Calculated properties

compound & case & theory & remark & ⁹¹Zr isotropic hyperfine coupling constant [MHz] \\
\hline
monoclinic zirconia & ($\mathrm{Ga_{Zr}}$ + $\mathrm{N_{O}}$) complex, charge +3, spin 1/2, on the O site with 3 Zr at a mean 2.09 Å, about C1 symmetry, nucleus: Zr with 7 O at 2.03 to 2.43 Å, 3.44 Å from the atom with the most spin & DD-PBE0 on HSE06 geometries & the isotropic part is numerically unsure by about 3 MHz; the isotropic part lacks core polarization & -4.06 \\